When Ga at the Mo/TiN coincidence phase boundary, (110) plane of Mo against the Ti-terminated (111) plane of TiN (one solute atom per 0.98 nm², matched at 14:13 surface cells, rotated by 0.8°, TiN strained by 0.2% and -2.7%) is calculated with RPBE (remark: not checked against measurements; an idealized interface, with no sites tried inside the TiN), the segregation energy from a substitutional site in bulk Mo (negative if bound) (most stable site) is -0.39 eV.